r2SCAN+rVV10 gives hydroxyl-terminated monoclinic ZrO2(-111) with 4.5 bridging OH/nm², loaded with 4.5 HCl/nm² (1.33 nm² cell) (remark: a rebuilt layer, which a real surface needn't reach; from a provisional projection) a mean Cl-Zr ICOHP (added Cl bonded to 1 Zr) of -3.84 eV and a mean Cl-Zr bond order ICOBI (added Cl bonded to 1 Zr) of 0.65.